HSE06 gives TiGeO₃ in I4/m a volume of 14.4 Å³ per atom.